Compound, Symmetry, Case, Method, Remark, Surface formation energy [J m⁻²]
(010)-oriented MgRuIn₂ surface, Cmcm, 10.5-Å-thick slab, r2SCAN meta-GGA, -, 0.77
(100)-oriented ZrTiO₄ surface, P-42₁m, 7.1-Å-thick slab, HSE12, doubtful: it includes the strain energy of another functional's geometry, 1.06
(001)-oriented CaGeO₃ perovskite surface, Pnma, 5.3-Å-thick slab, DFT-LDA, doubtful: it includes the strain energy of another functional's geometry, 1.23
(100)-oriented La₂Ir₂Ni surface, Immm, 4.3-Å-thick slab, HSE06 hybrid DFT, doubtful: it includes the strain energy of another functional's geometry, 1.18